glassy SiO₂, interstitial C atom, arithmetic mean over sites
functional: DFT-HSE06
remark: this method missed its lab check; a learned potential made the glass; HSE06 spreads holes too much in silica
vertical transition level (0 → -1) relative to the valence band maximum: 7.53 eV
vertical trap depth below the conduction band edge for q = 0 → -1: -0.04 eV
vertical transition level (-1 → 0) relative to the valence band maximum: 3.99 eV
vertical trap depth below the conduction band edge for q = -1 → 0: 3.50 eV
vertical transition level (-2 → -1) relative to the valence band maximum: 5.35 eV
vertical trap depth below the conduction band edge for q = -2 → -1: 2.14 eV

glassy InGaZnO₄, substitutional Os on the In site, arithmetic mean over sites
functional: DFT-HSE06
remark: this method missed its lab check; a learned potential made the glass
vertical transition level (+3 → +2) relative to the valence band maximum: 2.10 eV
vertical trap depth below the conduction band edge for q = +3 → +2: 0.59 eV
vertical transition level (+1 → +2) relative to the valence band maximum: 1.23 eV
vertical trap depth below the conduction band edge for q = +1 → +2: 1.46 eV
vertical transition level (0 → +1) relative to the valence band maximum: 1.74 eV
vertical trap depth below the conduction band edge for q = 0 → +1: 0.99 eV

glassy Al₂O₃, substitutional Sb on the Al site, arithmetic mean over sites
functional: DFT-HSE06
remark: this method missed its lab check; a learned potential made the glass
vertical transition level (0 → +1) relative to the valence band maximum: 0.22 eV
vertical trap depth below the conduction band edge for q = 0 → +1: 5.24 eV
vertical transition level (-1 → 0) relative to the valence band maximum: 2.96 eV
vertical trap depth below the conduction band edge for q = -1 → 0: 2.50 eV

glassy Hf₂Si₂N₂O₅, N self-interstitial, arithmetic mean over sites
functional: DFT-HSE06
remark: this method missed its lab check in oxides; a learned potential made the glass
vertical transition level (+1 → 0) relative to the valence band maximum: 3.52 eV
vertical trap depth below the conduction band edge for q = +1 → 0: 0.91 eV
vertical transition level (0 → +1) relative to the valence band maximum: 0.35 eV
vertical trap depth below the conduction band edge for q = 0 → +1: 4.08 eV
vertical transition level (0 → -1) relative to the valence band maximum: 3.61 eV
vertical trap depth below the conduction band edge for q = 0 → -1: 0.77 eV

glassy Si₃N₄, interstitial Ag atom, arithmetic mean over sites
functional: DFT-HSE06
remark: this method missed its lab check in oxides; a learned potential made the glass; only 2 of 6 sites gave a value
vertical transition level (+1 → +2) relative to the valence band maximum: -0.77 eV
vertical trap depth below the conduction band edge for q = +1 → +2: 4.93 eV

glassy Ta₂O₅, substitutional N on the O site, arithmetic mean over sites
functional: DFT-HSE06
remark: this method missed its lab check; a learned potential made the glass
vertical transition level (0 → +1) relative to the valence band maximum: 0.29 eV
vertical trap depth below the conduction band edge for q = 0 → +1: 4.62 eV
vertical transition level (0 → -1) relative to the valence band maximum: 3.35 eV
vertical trap depth below the conduction band edge for q = 0 → -1: 1.54 eV
vertical transition level (-1 → 0) relative to the valence band maximum: 0.67 eV
vertical trap depth below the conduction band edge for q = -1 → 0: 4.21 eV

amorphous Si2N2O, Br on N's site, mean over sites
functional: DFT-HSE06
remark: this method missed its lab check in oxides; a learned potential made the glass; only 3 of 6 sites gave a value
vertical transition level (-1 → 0) relative to the valence band maximum: 1.96 eV
vertical trap depth below the conduction band edge for q = -1 → 0: 2.74 eV

glassy Zr₂Al₂O₇, O vacancy, arithmetic mean over sites
functional: DFT-HSE06
remark: this method missed its lab check; a learned potential made the glass
vertical transition level (-1 → 0) relative to the valence band maximum: 3.85 eV
vertical trap depth below the conduction band edge for q = -1 → 0: 1.39 eV
vertical transition level (-2 → -1) relative to the valence band maximum: 4.04 eV
vertical trap depth below the conduction band edge for q = -2 → -1: 1.22 eV

glassy La₂O₃, substitutional Hf on the La site, arithmetic mean over sites
functional: DFT-HSE06
remark: this method missed its lab check; a learned potential made the glass; only 1 of 5 sites gave a value
vertical transition level (-1 → 0) relative to the valence band maximum: 3.61 eV
vertical trap depth below the conduction band edge for q = -1 → 0: 1.31 eV

amorphous HfSiO4, Ti on Si's site, mean over sites
functional: DFT-HSE06
remark: this method missed its lab check; a learned potential made the glass; only 3 of 6 sites gave a value
vertical transition level (+1 → 0) relative to the valence band maximum: 2.52 eV
vertical trap depth below the conduction band edge for q = +1 → 0: 3.38 eV

glassy ZrO₂, interstitial Al atom, arithmetic mean over sites
functional: DFT-HSE06
remark: this method missed its lab check; a learned potential made the glass; only 1 of 6 sites gave a value
vertical transition level (+2 → +1) relative to the valence band maximum: 4.46 eV
vertical trap depth below the conduction band edge for q = +2 → +1: 0.80 eV

glassy In₂O₃, substitutional B on the In site, arithmetic mean over sites
functional: DFT-HSE06
remark: this method missed its lab check; a learned potential made the glass; only 1 of 6 sites gave a value
vertical transition level (+1 → 0) relative to the valence band maximum: 2.62 eV
vertical trap depth below the conduction band edge for q = +1 → 0: -0.71 eV

glassy HfO₂, substitutional C on the Hf site, arithmetic mean over sites
functional: DFT-HSE06
remark: this method missed its lab check; a learned potential made the glass; only 3 of 6 sites gave a value
vertical transition level (-1 → -2) relative to the valence band maximum: 5.22 eV
vertical trap depth below the conduction band edge for q = -1 → -2: 0.38 eV

glassy WO₃, substitutional Sb on the W site, arithmetic mean over sites
functional: DFT-HSE06
remark: this method missed its lab check; a learned potential made the glass; only 3 of 6 sites gave a value
vertical transition level (-2 → -3) relative to the valence band maximum: 3.56 eV
vertical trap depth below the conduction band edge for q = -2 → -3: 0.18 eV

glassy Al₂HfO₅, holes trapped by the film itself, arithmetic mean over sites
functional: DFT-HSE06
remark: this method missed its lab check; a learned potential made the glass
vertical transition level (+2 → +1) relative to the valence band maximum: 5.46 eV
vertical trap depth below the conduction band edge for q = +2 → +1: 0.26 eV
vertical transition level (+1 → 0) relative to the valence band maximum: 2.55 eV
vertical trap depth below the conduction band edge for q = +1 → 0: 3.18 eV